At the SCAN level, a neutral interstitial F atom (Fᵢ) in triclinic Mg₂CuAs₂O₈ [P1̄] (26-atom supercell) shows a net μ_spin per cell of 1 μ_B and a maximum local spin moment of 0.702 μ_B.